Crystal; Space group; Method; Result
Mg2HgSe3; Cc; r2SCAN with spin–orbit coupling; "intrinsic thermopower along the most conductive direction at 900 K -633 μV K⁻¹; zero-doping Seebeck coefficient at 900 K in the second most conductive principal direction -710 μV K⁻¹; S (undoped, third-best conducting axis, 900 K) -819 μV K⁻¹"
F6Ni2Pd; No. 136; r2SCAN+U; cv at 298 K 0.565 J/g·K